Calculated properties

H_i near the a-Y2O3/a-SiO2 interface (d = 3.7 Å from interface 1 into a-Y2O3, bonding: 1 O (q = +1), 3 Y (q = -1)) was studied in HSE06 (remark: one site in one model; a metastable level; includes a wider rearrangement of the stack; the H stays a proton, with its electrons on the stack's own atoms; its depth differs with its charge; this method missed its lab check; includes rebonding), where its energy of the vertical 0 → -1 charge transition level measured from the valence band edge of amorphous Y2O3 equals 5.09 eV, its structural relaxation energy after vertical charging, q = 0 to q = -1 equals 3.52 eV and its mass-weighted structural difference between the equilibrium geometries in charge states 0 and -1 equals 17.0 amu^½ Å.
AlClI2(ads) → AlClI(ads) + I(ads) on Al/Cu-terminated θ-CuAl2(101) was studied in rev-vdW-DF2 (remark: this method puts whole depositions too far uphill), where its reaction energy for separately adsorbed reactants and products equals -0.10 eV.